Simulation summary

## MgCdZnO3 [Cm, no. 8]
r2SCAN results
avg. distance from Zn to its 4 NNs: 2.001 Å

## CdZn2O3 [Cm, no. 8]
PBE results
avg. distance from Zn to its 4 NNs: 2.021 Å

## Zn3CdS3Se [Cm, no. 8]
PBEsol results
avg. distance from Zn to its 4 NNs: 2.370 Å
avg. distance from Cd to its 4 NNs: 2.511 Å

## Mg2Zn2CdO5 [Cm, no. 8]
PBEsol results
avg. distance from Zn to its 4 NNs: 1.984 Å
avg. distance from Cd to its 4 NNs: 2.187 Å

## Mg3Zn2HgO6 [C2, no. 5]
PBEsol results
avg. distance from Zn to its 4 NNs: 1.974 Å
avg. distance from Hg to its 4 NNs: 2.240 Å

## Zn5SSe2Te2 [Cm, no. 8]
PBE results
avg. distance from Zn to its 4 NNs: 2.539 Å

## Zn2GeSiN4 [Pc, no. 7]
PBE results
avg. distance from Zn to its 4 NNs: 2.066 Å

## MgZn2CdO4 [Pm, no. 6]
r2SCAN results
avg. distance from Zn to its 4 NNs: 1.991 Å
avg. distance from Cd to its 4 NNs: 2.177 Å